First-principles data

TlMgSbBr6 [P-31c, trigonal]
functional: PBEsol
formation energy: -1.1 eV per atom

barium gallium oxide (Ba3Ga2O6) [I4/mmm, tetragonal], under an applied pressure of 5 GPa
functional: PBEsol
mean electron effective mass: 0.37 electron masses